Simulation summary

formula  system  method  ⟨d⟩ of the stretching bonds [Å]
(101) surface of α-cristobalite SiO₂ with 4.9 Q³ silanols/nm²  band of the Si-O stretch of O bonded to Hf and Si (mixed with the Hf-O stretch of O bonded to Hf and Si; one mode per cell) at the reacting site before the step Hf-O-H* + SiH(NMe2)3 → Hf-O-SiH(NMe2)2* + HNMe2 (earlier: HfCl4 binds at O-H and loses Cl as HCl, then H2O replaces the grafted group's Cl with OH, releasing HCl (three times)), in-plane cell area of 1.6 nm²  rev-vdW-DF2  1.621